At the r2SCAN level, Ga4IrRa [Pmma] shows an energy of formation of -0.46 eV/atom.
At the r2SCAN level, V3LiO4 [Pm-3m] shows an energy of formation of -2.39 eV/atom.
At the r2SCAN+rVV10 level, La3Cu3Sb4 [R-3m] shows an energy of formation of -0.86 eV/atom.
According to r2SCAN, La8O10F3 [R-3m] has an energy of formation of -3.78 eV/atom.
At the r2SCAN level, TaRuO4 [P21212] shows an energy of formation of -2.19 eV/atom.
According to r2SCAN+rVV10, IrAl5Cu6Te12 [I-4] has an energy of formation of -0.28 eV/atom.
At the HSE06 level, Mo2Nb3NaO14 [R32] shows an energy of formation of -2.34 eV/atom.
At the r2SCAN level, ordered Zr0.25Ti0.75O2 [C2/c] shows an energy of formation of -3.40 eV/atom.
According to r2SCAN+rVV10, IrGd2Te [Cmcm] has an energy of formation of -1.17 eV/atom.
At the r2SCAN level, Lu2IrO6 [P42/mnm] shows an energy of formation of -2.43 eV/atom.
According to r2SCAN, Ga5Os8Hf5 [Cmmm] has an energy of formation of -0.51 eV/atom.
At the r2SCAN level, Al3LiNa6Ge2O12 [Pc] shows an energy of formation of -2.38 eV/atom.